DFT results

According to HSE06 hybrid DFT, triclinic Cd₃B₂O₆ [P1̄] has a computed largest Eg near the Fermi energy of 3.348 eV and a computed ε(lowest unoccupied) − ε(highest occupied) of 3.348 eV.

According to HSE06 hybrid DFT, a free-standing 2D crystal of SnNaBr₃ has a computed largest Eg near the Fermi energy of 3.084 eV and a computed ε(lowest unoccupied) − ε(highest occupied) of 3.084 eV.

At the GGA-PBEsol level, Ti substituting for Zn in Ga₂ZnO₄ spinel (25% Ti substitution) (remark: doubtful: the moment doesn't fit the electron count, so bands are partly filled on this k-mesh) shows a computed largest Eg near the Fermi energy of 2.477 eV and a computed ε(lowest unoccupied) − ε(highest occupied) of 0.000 eV.

According to HSE06 hybrid DFT, a neutral Se vacancy (site 2 of 3) in Zn8S5Se3 [R3m] (48-atom cell) (remark: doubtful: the step to a band edge, which was taken from another method's bands, may not hold here) has a computed largest Eg near the Fermi energy of 2.560 eV and a computed ε(lowest unoccupied) − ε(highest occupied) of 2.560 eV.

According to DD-RSH-CAM, a neutral S vacancy defect (site 6 of 6) in trigonal PtZrHfS₆ [P3m1] (supercell of 36 atoms) (remark: doubtful: the moment doesn't fit the electron count, so bands are partly filled on this k-mesh) has a computed largest Eg near the Fermi energy of 0.334 eV, a computed ε(lowest unoccupied) − ε(highest occupied) of 0.000 eV, a net spin magnetic moment per cell of 1.5 μ_B and a maximum site-projected spin moment of 0.165 μ_B.

At the AM05 level, a sheet of HfTeSe4 shows a computed largest Eg near the Fermi energy of 1.052 eV and a computed ε(lowest unoccupied) − ε(highest occupied) of 1.052 eV.

At the HSE06 hybrid DFT level, a neutral La self-interstitial in monoclinic La₂Se₃ [P2₁/m] (supercell of 30 atoms) shows a computed largest Eg near the Fermi energy of 1.168 eV and a computed ε(lowest unoccupied) − ε(highest occupied) of 0.000 eV. When undoped La2Se3 (I-43d) is measured, the band gap is 2.3 eV.

According to HSE06 hybrid DFT, Sr4GeTeI2 [P2/m] has a computed largest Eg near the Fermi energy of 0.698 eV and a computed ε(lowest unoccupied) − ε(highest occupied) of 0.698 eV.